[r2SCAN] Si vacancy defect near the (111) Si/SiO2 interface, depth 0.9 Å in Si (interface 1), 1 O + 3 Si coordination (remark: one site in one model; shallow levels aren't counted; probably a metastable form): stable charge with the Fermi level at the CBM of Si = -1 e